{"formula": "monoclinic CsCrUO6(OH)·H2O", "sg": "P21/c, #14", "xc": "r2SCAN meta-GGA", "CBM effective mass [m0]": 8.80}
{"formula": "monoclinic Re3Rb2Se6", "sg": "C2/c, #15", "xc": "r2SCAN+rVV10", "CBM effective mass [m0]": 1.90}